Simulation summary

compound & system & theory & remark & result \\
\hline
amorphous mixed oxide of indium, gallium and zinc in the atomic proportions 1:2:1 & O atom (bonded to 3 Ga; 3.32 Å from the defect) at an O vacancy holding two H (charge 0; as two H on metals; the missing O was bonded to 3 In; nearest metals In at 2.1 Å, In at 2.1 Å, In at 2.1 Å, Ga at 3.2 Å and Zn at 3.7 Å) & LAK on r²SCAN geometries & such values missed their lab check; a learned potential made the glass & quadrupole coupling C_Q of ¹⁷O 5.85 MHz \\
amorphous mixed oxide of indium, gallium and zinc in the atomic proportions 4:2:3 & O atom (bonded to 4 In at 2.18 to 2.31 Å), quenched sample no. 3, free of defects & r²SCAN with semicore states & such values missed their lab check; a learned potential made the glass & quadrupole coupling C_Q of ¹⁷O -2.30 MHz \\
amorphous mixed oxide of indium, gallium and zinc in the atomic proportions 2:2:1 & O atom (bonded to 1 In, 1 Ga and 2 Zn; 3.61 Å from the defect) at interstitial H (charge +1; as a hydroxyl; nearest metals Ga at 2.4 Å, In at 2.5 Å, Ga at 2.5 Å, Zn at 2.6 Å and Ga at 2.9 Å) & HSE06 on r²SCAN geometries & such values missed their lab check; a learned potential made the glass & quadrupole coupling C_Q of ¹⁷O -1.58 MHz \\
gallium zinc oxide (amorphous, 2 Ga per 1 Zn) & O atom (bonded to 3 Ga; 2.10 Å from the defect) at an O vacancy holding two H (charge +2; as one H on metal and a hydroxyl; the missing O was bonded to 3 Ga; nearest metals Ga at 1.6 Å, Ga at 2.0 Å, Ga at 2.7 Å, Ga at 3.4 Å and Ga at 3.4 Å) & HSE06 on r²SCAN geometries & such values missed their lab check; a learned potential made the glass; includes a lasting rearrangement of the glass & quadrupole coupling C_Q of ¹⁷O 5.90 MHz \\
amorphous In-Ga-Zn oxide (In:Ga:Zn = 2:1:3) & O atom (bonded to 2 In and 2 Zn at 1.94 to 2.32 Å) (the lower in coupling of 2 such), defect-free, quenched sample 2 & r²SCAN with semicore states & such values missed their lab check; a learned potential made the glass & quadrupole coupling C_Q of ¹⁷O -1.86 MHz \\
indium zinc oxide (amorphous, 1 In per 3 Zn) & O atom (bonded to 4 Zn; 1.65 Å from the defect) at interstitial H (charge +1; as a hydroxyl; nearest metals Zn at 2.3 Å, Zn at 2.4 Å, Zn at 2.4 Å, Zn at 2.6 Å and Zn at 2.6 Å) & LAK on r²SCAN geometries & such values missed their lab check; a learned potential made the glass & quadrupole coupling C_Q of ¹⁷O 1.48 MHz \\
amorphous mixed oxide of indium, gallium and zinc in the atomic proportions 3:2:1 & O atom (bonded to 2 In, 1 Ga and 1 Zn at 1.97 to 2.20 Å), quenched sample no. 2, free of defects & r²SCAN & such values missed their lab check; a learned potential made the glass; the sign means little, as η is near 1 & quadrupole coupling C_Q of ¹⁷O 1.69 MHz; field-gradient asymmetry η 0.98 \\
amorphous mixed oxide of indium, gallium and zinc in the atomic proportions 1:4:1 & O atom (bonded to 3 Ga; to 4 Ga without the defect; 2.56 Å from the defect) at an O vacancy (charge +2; the missing O was bonded to 2 In and 1 Ga; nearest metals Ga at 2.2 Å, In at 2.5 Å, In at 2.6 Å, Ga at 3.1 Å and In at 3.4 Å) & HSE06 on r²SCAN geometries & such values missed their lab check; a learned potential made the glass & quadrupole coupling C_Q of ¹⁷O 5.45 MHz \\
amorphous-phase In$_{2}$O$_{3}$ & O atom (bonded to 4 In at 2.11 to 2.30 Å) (the higher in coupling of 2 such), quenched sample no. 3, free of defects & r²SCAN with semicore states & such values missed their lab check; a learned potential made the glass & quadrupole coupling C_Q of ¹⁷O 2.27 MHz \\
amorphous InGaZnO$_{4}$ cooled from the melt at 270 K/ps & O atom (bonded to 2 In and 2 Ga; 3.90 Å from the defect) at an O vacancy (charge +2; the missing O was bonded to 1 In, 2 Ga and 1 Zn; nearest metals Ga at 2.1 Å, In at 2.2 Å, Ga at 2.3 Å, Zn at 2.4 Å and Ga at 3.6 Å) & r²SCAN & such values missed their lab check; a learned potential made the glass & quadrupole coupling C_Q of ¹⁷O 1.82 MHz; field-gradient asymmetry η 0.68 \\
amorphous In-Ga-Zn oxide (In:Ga:Zn = 4:1:1) & O atom (bonded to 4 In; 2.87 Å from the defect) at an O vacancy (charge +2; the missing O was bonded to 3 In and 1 Zn; nearest metals Zn at 2.1 Å, In at 2.4 Å, In at 2.7 Å, In at 2.8 Å and Ga at 3.2 Å) & r²SCAN & such values missed their lab check; a learned potential made the glass; includes a lasting rearrangement of the glass & quadrupole coupling C_Q of ¹⁷O -2.90 MHz; field-gradient asymmetry η 0.80 \\
amorphous In-Ga-Zn oxide (In:Ga:Zn = 3:1:1) & O atom (bonded to 2 In and 1 Ga; 2.91 Å from the defect) at an O vacancy holding two H (charge 0; as two H on metals; the missing O was bonded to 2 In and 2 Zn; nearest metals Zn at 1.9 Å, In at 2.2 Å, Zn at 2.5 Å, In at 2.5 Å and Zn at 3.0 Å) & HSE06 on r²SCAN geometries & such values missed their lab check; a learned potential made the glass & quadrupole coupling C_Q of ¹⁷O 2.61 MHz \\
amorphous mixed oxide of indium, gallium and zinc in the atomic proportions 1:1:2 & O atom (bonded to 2 In, 1 Ga and 1 Zn; 3.20 Å from the defect) at an O vacancy (charge +2; the missing O was bonded to 2 In and 2 Zn; nearest metals Zn at 2.1 Å, In at 2.1 Å, In at 2.5 Å, Zn at 2.7 Å and Zn at 3.3 Å) & LAK on r²SCAN geometries & such values missed their lab check; a learned potential made the glass & quadrupole coupling C_Q of ¹⁷O 3.80 MHz \\
amorphous Ga-Zn oxide (Ga:Zn = 1:1) & O atom (bonded to 1 Ga and 3 Zn; 3.48 Å from the defect) at interstitial H (charge +1; as a hydroxyl; nearest metals Ga at 2.4 Å, Ga at 2.6 Å, Zn at 2.6 Å, Zn at 2.6 Å and Zn at 2.6 Å) & HSE06 on r²SCAN geometries & such values missed their lab check; a learned potential made the glass; includes a lasting rearrangement of the glass & quadrupole coupling C_Q of ¹⁷O -2.53 MHz \\
amorphous mixed oxide of indium, gallium and zinc in the atomic proportions 2:1:1 & O atom (bonded to 1 In, 1 Ga and 1 Zn; to 2 In, 1 Ga and 1 Zn without the defect; 3.20 Å from the defect) at an O vacancy (charge 0; the missing O was bonded to 3 In and 1 Zn; nearest metals In at 1.8 Å, In at 2.0 Å, Zn at 2.1 Å, In at 2.6 Å and Ga at 3.3 Å) & HSE06 on r²SCAN geometries & such values missed their lab check; a learned potential made the glass & quadrupole coupling C_Q of ¹⁷O -3.59 MHz \\
amorphous mixed oxide of indium, gallium and zinc in the atomic proportions 1:3:2 & O atom (bonded to 2 In and 2 Ga; 3.09 Å from the defect) at an O vacancy holding two H (charge 0; as two H on metals; the missing O was bonded to 1 In, 1 Ga and 2 Zn; nearest metals Zn at 1.7 Å, Ga at 1.9 Å, Zn at 2.3 Å, In at 2.4 Å and Zn at 3.5 Å) & HSE06 on r²SCAN geometries & such values missed their lab check; a learned potential made the glass & quadrupole coupling C_Q of ¹⁷O 1.52 MHz \\
amorphous Ga2O3 & O atom (bonded to 3 Ga; 2.60 Å from the defect) at an O vacancy (charge +2; the missing O was bonded to 3 Ga; nearest metals Ga at 1.8 Å, Ga at 2.2 Å, Ga at 2.4 Å, Ga at 2.4 Å and Ga at 3.2 Å) & LAK on r²SCAN geometries & such values missed their lab check; a learned potential made the glass; includes a lasting rearrangement of the glass & quadrupole coupling C_Q of ¹⁷O 5.58 MHz \\
amorphous In-Ga-Zn oxide (In:Ga:Zn = 2:3:1) & O atom (bonded to 2 In and 2 Ga; 3.50 Å from the defect) at interstitial H (charge -1; as a hydroxyl; nearest metals Ga at 2.5 Å, Ga at 2.6 Å, Ga at 2.6 Å, In at 2.9 Å and In at 2.9 Å) & HSE06 on r²SCAN geometries & such values missed their lab check; a learned potential made the glass; it may ionize in a larger cell; metals trap two of the electrons, and in HSE06 such forms are almost never as stable as charge +1 & quadrupole coupling C_Q of ¹⁷O -2.70 MHz \\
amorphous mixed oxide of indium, gallium and zinc in the atomic proportions 10:1:1 & O atom (of a hydroxyl; neighbours In at 2.20 Å (which has 5 O), In at 2.22 Å (6 O), In at 2.25 Å (5 O); H at 0.971 Å; 0.97 Å from the defect) at interstitial H (charge -1; as a hydroxyl; nearest metals In at 2.4 Å, In at 2.5 Å, In at 2.5 Å, In at 2.6 Å and In at 3.1 Å) & HSE06 on r²SCAN geometries & such values missed their lab check; a learned potential made the glass; it may ionize in a larger cell; metals trap two of the electrons, and in HSE06 such forms are almost never as stable as charge +1; includes a lasting rearrangement of the glass & quadrupole coupling C_Q of ¹⁷O -4.72 MHz; field-gradient asymmetry η 0.37 \\
indium gallium oxide (amorphous, 1 In per 2 Ga) & O atom (bonded to 3 Ga; 2.69 Å from the defect) at an O vacancy holding one H (charge +1; as H on metal; the missing O was bonded to 2 In and 1 Ga; nearest metals Ga at 1.9 Å, In at 2.2 Å, In at 2.4 Å, Ga at 3.0 Å and Ga at 3.4 Å) & HSE06 on r²SCAN geometries & such values missed their lab check; a learned potential made the glass & quadrupole coupling C_Q of ¹⁷O 6.51 MHz \\
amorphous In-Ga-Zn oxide (In:Ga:Zn = 1:1:4) & O atom (bonded to 1 In and 3 Zn at 1.96 to 2.19 Å), defect-free, quenched sample 3 & r²SCAN with semicore states & such values missed their lab check; a learned potential made the glass & quadrupole coupling C_Q of ¹⁷O -2.82 MHz \\
amorphous mixed oxide of indium, gallium and zinc in the atomic proportions 3:1:2 & O atom (bonded to 1 In, 1 Ga and 1 Zn; 3.71 Å from the defect) at interstitial H (charge +1; as a hydroxyl; nearest metals Zn at 2.5 Å, In at 2.7 Å, Ga at 2.8 Å, Ga at 3.0 Å and In at 3.1 Å) & r²SCAN & such values missed their lab check; a learned potential made the glass; the structure isn't a minimum in HSE06 & quadrupole coupling C_Q of ¹⁷O 5.51 MHz; field-gradient asymmetry η 0.49 \\
indium zinc oxide (amorphous, 1 In per 1 Zn) & O atom (bonded to 3 In and 1 Zn at 1.98 to 2.28 Å), quenched sample no. 1, free of defects & r²SCAN with semicore states & such values missed their lab check; a learned potential made the glass & quadrupole coupling C_Q of ¹⁷O 1.78 MHz \\
gallium zinc oxide (amorphous, 1 Ga per 2 Zn) & O atom (bonded to 2 Ga and 2 Zn at 1.87 to 2.45 Å), quenched sample no. 1, free of defects & r²SCAN with semicore states & such values missed their lab check; a learned potential made the glass & quadrupole coupling C_Q of ¹⁷O -2.23 MHz \\